DFT results

A V_{Na} center in CsNaTe (space group P4/nmm, tetragonal) was studied in r2SCAN+rVV10 with HSE06 band edges (remark: further charges may be stable), where its zero-phonon line for electron capture in charge state 0 equals 2.13 eV, its reorganization energy for electron capture by the q = 0 defect equals 0.36 eV, its ⟨ħω⟩ (e⁻ capture, initial q = 0) equals 15 meV, its S (Huang–Rhys, lower bound) for e⁻ capture at q = 0 equals 24.6, its classical nonradiative multiphonon (NMP) barrier for electron capture in charge state 0 equals 2.17 eV and its emission maximum assuming radiative electron capture by a center of charge 0 equals 1.77 eV.
A neutral V_{Sc} center in Sc₇CBr₁₂ (space group R3, rhombohedral) (Wyckoff 3a, (x, y, z) = (0, 0, 0), Sc-rich chemical potentials) was studied in r2SCAN+rVV10, where its ΔEf equals 0.94 eV.
Within r²SCAN, the (010) facet of LaMg₁₁Ag (space group C2/m, monoclinic) (terminated by a half-occupied layer of Mg, with 2 Mg and 2 Mg beneath) is found to have a mean tensile surface stress (τ11 + τ22)/2 of 0.5 N/m.
Interstitial Y in BaY2O4 (space group Pnma) was studied in HSE (remark: further charges may be stable), where its E_ZPL (hole capture, initial charge +2) equals 4.43 eV, its reorganisation energy λ for hole capture by a centre of charge +2 equals 0.86 eV, its average phonon energy for hole capture in charge state +2 equals 52 meV, its lower bound on the Huang–Rhys factor S for hole capture in charge state +2 equals 16.6, its classical barrier ΔEb for non-radiative hole capture in the +2 charge state equals 3.68 eV and its emission peak energy for radiative hole capture in charge state +2 equals 3.56 eV.
The (011) surface of Ca5MgIn6 (space group Immm) (ending in In over Ca and In) was studied in r²SCAN, where its work function Φ equals 3.41 eV.
Within r²SCAN, the (110) surface of Ca3Ga2As4 (space group Pnnm) (ending in As over Ga, Ca and As) is found to have an outward shift δz of outer As atoms with respect to mid-slab of -0.07 Å.
A Co_{Si} center in 4H-SiC (Wyckoff site 2b, x = 1/3, y = 2/3, z = 0.25) was studied in r2SCAN with HSE06 band edges, where its E_ZPL (hole capture, initial charge -1) equals 1.73 eV, its reorganisation energy λ for hole capture by a centre of charge -1 equals 0.28 eV, its average phonon energy for hole capture in charge state -1 equals 82 meV, its lower bound on the Huang–Rhys factor S for hole capture in charge state -1 equals 3.5, its classical barrier ΔEb for non-radiative hole capture in the -1 charge state equals 1.85 eV and its emission peak energy for radiative hole capture in charge state -1 equals 1.44 eV.
Sr vacancy in Sr3O(CO4) (space group I4/mcm) (site 8h at 0.18 0.68 0, in the growth that favours it most) was studied in r2SCAN with HSE06 band edges (remark: further charges may be stable), where its formation energy in the +2 charge state with the Fermi level at the valence band maximum equals 1.22 eV, its formation energy in the +1 charge state with the Fermi level at the valence band maximum equals 2.01 eV, its formation energy in the 0 charge state with the Fermi level at the valence band maximum equals 2.84 eV, its formation energy in the -1 charge state with the Fermi level at the valence band maximum equals 3.65 eV and its formation energy in the -2 charge state with the Fermi level at the valence band maximum equals 4.91 eV.